monoclinic Ti2VO5 (C2/c)
functional: PET-OMat corrected by r²SCAN, by classical dynamics
mean CLTE, 300 K to 1200 K (MD, DFT-corrected potential): 8.7 ppm/°C

tetragonal CdInAlTe4 (I-4)
functional: r2SCAN
bulk modulus B: 28 GPa